First-principles data

Task: estimate the DFT-LDA result for the (101) surface of BaBiS2F in P4/nmm (11.8 Å film) (remark: doubtful: the gap is so narrow that the bands may be crossed or inverted).
Answer: computed smallest direct gap 0.115 eV